Simulation summary

| compound | space group | theory | remark | result |
|---|---|---|---|---|
| Ce3GaN | Pm-3m | GGA-PBEsol | - | elastic stiffness coefficient c44 38.40 GPa; largest local magnetic moment (spin contribution) 0.445 Bohr magnetons; isotropic Poisson ratio (VRH) 0.249; longitudinal wave speed c_L in a polycrystal 4.361 km/s; polycrystalline transverse sound velocity 2.522 km/s; Debye temperature from elastic constants 299.2 K |
| CaLaAuCu | F-43m | SOGGA | - | elastic stiffness coefficient c44 28.41 GPa; isotropic Poisson ratio (VRH) 0.325; longitudinal wave speed c_L in a polycrystal 3.506 km/s; polycrystalline transverse sound velocity 1.784 km/s; Debye temperature from elastic constants 209.1 K |
| Sc3Au2Cu | P4/mmm | SevenNet-0 (machine-learned potential) | - | elastic stiffness coefficient c44 21.10 GPa; isotropic Poisson ratio (VRH) 0.427; longitudinal wave speed c_L in a polycrystal 3.681 km/s; polycrystalline transverse sound velocity 1.314 km/s; Debye temperature from elastic constants 166.6 K |
| Pb6SiO8 | F-43m | GGA-PBEsol | - | elastic stiffness coefficient c44 26.98 GPa; isotropic Poisson ratio (VRH) 0.252; longitudinal wave speed c_L in a polycrystal 2.859 km/s; polycrystalline transverse sound velocity 1.646 km/s; Debye temperature from elastic constants 201.3 K |
| YHf2Rh3 | P4/mmm | PET-OMAD-S (machine-learned potential) | - | elastic stiffness coefficient c44 40.00 GPa; isotropic Poisson ratio (VRH) 0.377; longitudinal wave speed c_L in a polycrystal 4.006 km/s; polycrystalline transverse sound velocity 1.781 km/s; Debye temperature from elastic constants 229.1 K |
| TiPt6Si4 | P-6m2 | PET-OMat-S (machine-learned potential) | - | elastic stiffness coefficient c44 42.77 GPa; isotropic Poisson ratio (VRH) 0.392; longitudinal wave speed c_L in a polycrystal 4.370 km/s; polycrystalline transverse sound velocity 1.839 km/s; Debye temperature from elastic constants 249.4 K |
| CrNiSe2 | P-31m | PET-OMat-S (machine-learned potential) | not the ground state | elastic stiffness coefficient c44 28.79 GPa; isotropic Poisson ratio (VRH) 0.352; longitudinal wave speed c_L in a polycrystal 4.301 km/s; polycrystalline transverse sound velocity 2.054 km/s; Debye temperature from elastic constants 267.8 K |
| Ti2YS | R3m | SevenNet-l3i5 (machine-learned potential) | - | elastic stiffness coefficient c44 17.42 GPa; isotropic Poisson ratio (VRH) 0.361; longitudinal wave speed c_L in a polycrystal 4.654 km/s; polycrystalline transverse sound velocity 2.169 km/s; Debye temperature from elastic constants 264.0 K |